First-principles data

hybrid DFT (HSE06) gives BeHg4S5 (I-4) a V/N of 23.1 Å^3/atom. TASK predicts that the (1 1 0) surface plane of SnAuSb<sub>2</sub> (I-42d, tetragonal) (t<sub>film</sub> = 4.5 Å) has a density of states within about 0.2 eV of the Fermi energy of 0.550 states/eV per atom. PET-OMat-S (machine-learned potential) predicts that Co5Ge3 (P63/mcm) has a V/N of 12.6 Å^3/atom. PBEsol+DMFT predicts that FeTaTi<sub>2</sub> (I4/mmm, tetragonal) has a maximum dynamically screened moment of a d shell in the paramagnetic state of 0.438 Bohr magnetons, a largest instantaneous d-shell magnetic moment of 1.742 Bohr magnetons and a quasi-particle mass in units of the bare band mass of 1.312.